Task: estimate the DFT (r2SCAN) result for a Ga atom (bonded to 4 O; 3.60 Å from the defect) at interstitial H (charge +1; as a hydroxyl; nearest metals Ga at 2.3 Å, Zn at 2.5 Å, Zn at 2.7 Å, In at 2.8 Å and In at 3.5 Å) in a-InGaZnO4 (cooling rate 270 K/ps) (remark: not checked against measurements; a learned potential made the glass; includes a lasting rearrangement of the glass; without the cell's charged background, about 0.2 eV higher per unit of positive charge; with the core hole its sign may differ).
Answer: initial-state Ga 1s binding-energy shift (relative to its element's mean in the defect-free film) -0.14 eV and initial-state Ga 1s binding-energy shift (relative to the same atom without the defect) 0.00 eV